When gaseous AsHEt (name: ethylhydridoarsenic) is calculated with r2SCAN-D4//ωB97X-D3(BJ), the adiabatic ionization energy (AIE) is 7.96 eV. When the reaction CClBrI(g) + e⁻ → CClI⁺(g) + Br⁻(g) + e⁻ is calculated with B2GP-PLYP-D3(BJ)//ωB97X-D3(BJ) (remark: not checked against measurements), the 0 K thermochemical limit for the reaction is 7.62 eV. We ran ωB97M-V/C-PCM//B3LYP-D4 with no outer waters and a literature proton hydration energy on the aqueous-phase deprotonation reaction [Sc(HO₂)(H₂O)₅]²⁺ → [Sc(HO₂)(OH)(H₂O)₄]⁺ + H⁺ (ligand, in any protonation state: peroxide) (remark: the same calculation in ωB97M-V/SMD missed its lab check) and found that its pK_a at 25 °C is -0.2. We ran PBEsol on monoclinic (P21/c) Hf₀.₅Zr₀.₅O₂ with Gd on 6.25% and Si on 3.12% of cation sites and compensating vacancies on 1.56% of O sites (stress-free, Zr₁₅Hf₁₄Gd₂SiO₆₃ SQS supercell, one configuration) (remark: not checked against measurements) and found that its min(a_pc, b_pc, c_pc) is 5.146 angstrom, its middle pseudocubic lattice parameter is 5.211 angstrom and its longest pseudocubic lattice constant is 5.306 angstrom. We ran r2SCAN+rVV10 on Co at the coincidence interface of Cu(111) with two sheets of graphene (1 solute per 0.66 nm², 12:13 surface-cell coincidence, twist 16.1°, graphene strain -1.5% and -1.5%) (remark: the same calculation in r2SCAN missed its lab check; an idealized interface, with no sites tried inside the graphene) and found that its Δ(2γ_int) per solute atom in the Rice-Wang model, solute on the Cu fracture surface (negative = embrittling) is 0.00 eV and its solute-induced change in work of separation, with the solute on the Cu side after fracture is 0.00 J m-2. When carbon on the tin site (C_Sn) in tetragonal rutile SnO₂ (neutral, off-site C, vacancy–interstitial-like, defect concentration 1×10²⁰ cm⁻³, directionally averaged) is calculated with HSE06 (partly with r2SCAN force constants) + T-matrix and Boltzmann transport (remark: the same calculation in r2SCAN missed its lab check), the loss of lattice thermal conductivity (LTC) at room temperature is 50 % and the increase in inverse thermal conductivity at room temperature is 21 m K/kW. We ran rev-vdW-DF2//r2SCAN+rVV10 on the etch step CH3Cl(g) → CH3 (on 1 O) + Cl (on 2 Zn) (CH3Cl breaking its C-Cl bond) on wurtzite-phase ZnO (101̄0) surface without adsorbates (periodic slab with a lateral area of 1.34 nm²) (remark: not checked against measurements) and found that its initial-state adsorption energy E_ad (negative for binding) is -0.65 eV and its ΔE (separated reactants → product) is -1.40 eV. We ran RPBE on r2SCAN geometries on Zn solute in tetragonal CuAl₂ intermetallic (space group I4/mcm) (chemical potentials bounded by the elemental phases or spontaneous vacancy formation, competing compounds not considered) (remark: the same calculation in r2SCAN missed its lab check) and found that its equilibrium activation energy Q for diffusion via Al vacancies in the Cu-rich limit, measured from its lowest-energy site is 1.56 eV and its equilibrium activation energy Q for diffusion via Al vacancies in the Al-rich limit, measured from its lowest-energy site is 2.01 eV.